| crystal | symmetry | theory | result |
|---|---|---|---|
| AgCu2NiCl6 | P-1, triclinic | r²SCAN+U | closest Cu–Cl contact distance 2.21 Å; closest Ni–Cl contact distance 2.40 Å; closest Ag–Cl contact distance 2.67 Å |
| FeNi3As2 | P-1, triclinic | DFT (r2SCAN) | Bader volume averaged over Fe sites 10.1 Å3; Bader volume averaged over Ni sites 11.1 Å3; Bader volume averaged over As sites 15.9 Å3 |
| La2Pd3AuAs4 | P-4m2, tetragonal | DFT (r2SCAN) | bare Drude plasma energy 3.52 eV; smallest principal Drude plasma energy ħω_p 2.53 eV; lowest bulk plasmon energy 13.27 eV; solar absorptance at zero transmittance 46 %; light transmittance τv of a 10 nm layer 28 %; spectral width of the hyperbolic regime 0.00 eV |
| SrHg2In2 | I4/mmm, tetragonal | DFT (r2SCAN) | shear modulus of elasticity 16.7 GPa; E 44.6 GPa; ν 0.34; density 8.75 g/cm^3; B 43.9 GPa; Ranganathan–Ostoja-Starzewski anisotropy index 0.41 |
| InGa2SnS6 | C2/c, monoclinic | DFT (r2SCAN) | magnitude of CQ(Ga) 7.78 MHz; highest pure quadrupole resonance frequency of gallium 4.47 MHz; principal component of the electric field gradient at the tin site -2.66 ×10²¹ V/m²; EFG asymmetry parameter η at the Sn site 0.44 |
| NaYGe2Br8 | P-1 | r²SCAN+rVV10 | hole effective mass at 20° from [1−10] 0.52 m0; effective hole mass along a direction 27° from the a axis 2.1 m0; effective mass of holes at 16° to the c-axis 5.2 m0 |
| CsCoBr3 | C2/m, monoclinic | r²SCAN+U+rVV10 | E above hull 34 meV atom⁻¹; density 4.23 g/cm^3 |
| Mo2AlGe3 | P1, triclinic | DFT (r2SCAN) | average volume per atom 15 Å³ per atom |
| Ba2Ru3O8 | C2/m | DFT (r2SCAN) | conduction-band effective mass 9.90 m0 |
| BaAuTe2 | I-42d | r²SCAN+rVV10 | (ρλ)_max (worst transport axis) 403 ×10⁻¹⁶ Ω m² |
| ZnSb4(NH3)6S7 | P-1, triclinic | hybrid DFT (HSE06) | calculated lowest direct bandgap 2.62 eV; calculated SOC-corrected band gap 2.47 eV; calculated lowest direct energy gap with spin–orbit effects 2.57 eV |
| Ba6As2PS | P2_1/c, monoclinic | r²SCAN+rVV10 | principal component of the electric field gradient at the sulfur site -1.38 ×10²¹ V/m²; EFG asymmetry parameter η at the S site 0.81; magnitude of CQ(S) 2.32 MHz; highest pure quadrupole resonance frequency of sulfur 1.28 MHz |